Calculations on Ga3ZnON3 [P1] with r2SCAN yield a C24 of -1.0 GPa, a C25 of 0.0 GPa, a C26 of -0.1 GPa, a C34 of -3.5 GPa, a C35 of 0.1 GPa and a C36 of -0.3 GPa. Calculations on Zn4PtBa [Pmma] with r2SCAN yield a mean Ba Bader volume of 29.2 Å³, a mean Pt Bader volume of 24.9 Å³ and a mean Zn Bader volume of 18.3 Å³. With r²SCAN+U, we obtain for V4Pb3O3F19 [Cc] an oxygen 2p occupation number per atom of 4.3, an oxygen 2p band centre (filled states only, valence band top at zero) of -3.12 eV, a fluorine 2p occupation number per atom of 5.5 and a fluorine 2p band centre (filled states only, valence band top at zero) of -4.08 eV. With r²SCAN+rVV10, we obtain for SrAsSe2F [P4/nmm] a volumetric mass density of 5.16 g/cm^3. With r2SCAN, we obtain for In5ZnY6 [Cmmm] a heat of formation of -0.57 eV atom⁻¹. Calculations on C7H5Cl2N3 [P-1] with HSE06 yield a computed smallest direct band-gap energy Eg,dir of 4.30 eV and a computed band gap in the presence of spin-orbit coupling of 4.04 eV. Calculations on Al2PtPd3La2 [P3m1] with r2SCAN yield a wavelength of the dip in reflectivity of 520 nm and a minimum reflectance of the dip of 34 %. Calculations on ZrTiSbP [P63mc] with r2SCAN (remark: metallic, and in good metals electrons carry most of the heat) yield an electronic contribution to the thermal conductivity at 300 K (Wiedemann–Franz law) of 22 W/m-K, a bulk modulus divided by modulus of rigidity of 1.61, a compressional wave velocity of 5.97 km/s, a transverse sound velocity of 3.48 km/s, an average speed of sound of 3.86 km/s, a TD of 426 K and a lower limit of lattice thermal conductivity of 0.99 W/m-K.